Simulation summary

crystal; space group; case; functional; remark; result; measured
AuNaH₂; R3̄m; -; PBEsol on HSE06 bands with spin–orbit coupling; -; "electron mobility at 300 K (mean over directions) 105.3 cm²/(V s); electron mobility at 300 K (in the basal plane) 141.1 cm²/(V s); electron mobility at 300 K (along c) 33.79 cm²/(V s)"; -
Zn₂BeSTe₂; Imm2; -; PET-MAD-S 1.6 (machine-learned potential); -; volume 23.4 Å³/atom; -
MgCaS₂; Cmcm; -; DFT-PBEsol; without LO-TO splitting; top optical phonon 374 cm-1; -
TaLi₇O₆; R3; +1.2% uniaxial strain along [0001]; DFT-r2SCAN; -; mean transverse strain -0.331 %; -
GeSi₂; I4₁/amd; +0.8% biaxial strain in the (001) plane; DFT-r2SCAN; -; "lattice constant a 3.928 Å; lattice constant c 16.41 Å; density 3.380 g/cm³; mean distance to the nearest neighbour 2.381 Å; shortest distance from Si to its first shell of neighbours 2.369 Å; longest distance from Si to its first shell of neighbours 2.405 Å"; -
KAcPb2Se4; I4/mmm; -; optB86b-vdW; -; calculated band gap 1.04 eV; -
Au₃Hf₂; P4/nmm; -; DFT-PBEsol; -; "density of states within about 0.2 eV of the Fermi level 0.356 states/eV per atom; shear modulus (Hill average) 63.79 GPa; Young's modulus (Hill average) 170.0 GPa; elastic constant C11 206.5 GPa; elastic constant C12 162.4 GPa; elastic constant C13 127.8 GPa"; -
Zr2AgIn; Pmm2; -; DFT-PBEsol; -; "lowest optical phonon at the zone centre (negative if imaginary) 72.99 cm⁻¹; electron-phonon coupling constant λ 0.491; electrons' mean free path at 300 K 3.178 nm"; -
Bi₆La₃Sb₂As; C2/m; -; DFT-r2SCAN; -; calculated band gap 0.00 eV; -
KHBr2; I4/mcm; -; DFT-PBEsol; -; mean electron mass 0.34 m_e; -
InB₄NAs₄; R3m; -2.4% biaxial strain in the (10-10) plane; MACE-MPA-0 (machine-learned potential); -; "energy relative to the unstrained cell 11.97 meV/atom; mean in-plane stress, positive in tension -5.729 GPa"; -
HgTa₈; I4/mmm; -; DFT-HSE06; -; energy of formation 0.02 eV/atom; -
ordered Sc₀.₅Al₀.₅N; P4mm; -; SCAN; -; calculated smallest direct gap 0.666 eV; -
MgScCu4; F-43m; +2% uniaxial strain along [111], other dimensions held; DFT-HSE06; -; calculated band gap 0.00 eV; -
TiSiO₄ (titanium orthosilicate); I4̄; -; rigid-ion Morse (force field); -; lowest optical phonon at the zone centre (negative if imaginary) 80.72 cm⁻¹; -
ordered HgAs₀.₂₅P₁.₇₅; P1; -; DFT-r2SCAN; -; "density 6.425 g/cm³; mean distance to the nearest neighbour 2.300 Å; lattice constant a 5.194 Å; lattice constant b 5.496 Å; lattice constant c 9.905 Å; mean distance from P to its 2 nearest neighbours 2.213 Å"; -
Cs₂HfF₆ (cesium hexafluorohafnate); Fm3̄m; -; DFT-PBEsol; -; "Poisson's ratio (Hill average) 0.337; longitudinal speed of sound in a polycrystal 2.096 km/s; transverse speed of sound in a polycrystal 1.041 km/s; elastic Debye temperature 125.5 K"; -
S (sulfur); Cmme; at 1.5 GPa; HSE06+D3; -; calculated band gap 1.60 eV; S (orthorhombic, Fddd) at ambient pressure: band gap = 2.6 eV
Ru₃CuNi₂Pt₂; Fmmm; +2% biaxial strain in the (001) plane; PBEsol+DMFT; -; "largest lasting moment of a d shell in the paramagnet 0.441 μB; largest instantaneous moment of a d shell 1.626 μB; mass enhancement of the quasiparticles 1.393"; -
Al₄NbZr; F4̄3m; -; DFT-r2SCAN; -; density of states within about 0.4 eV of the Fermi level 0.402 states/eV per atom; -
CdCu₂GeSe₃Te; Cm; -; MACE-MPA-0 (machine-learned potential); -; "shear modulus (Hill average) 17.49 GPa; Young's modulus (Hill average) 46.86 GPa; Poisson's ratio (Hill average) 0.340; longitudinal speed of sound in a polycrystal 3.607 km/s; transverse speed of sound in a polycrystal 1.777 km/s; elastic Debye temperature 202.2 K"; -
Zn₅Hg₂S₄Se₃; R3m; -; DFT-r2SCAN; -; lowest optical phonon at the zone centre (negative if imaginary) 17.54 cm⁻¹; -
zincblende magnesium sulfide; -; -; DFT-PBEsol; -; highest zone-centre vibration of the computed cell 342.5 cm⁻¹; -
YAgS2; C2/m; -; MVS; -; calculated band gap 2.61 eV; -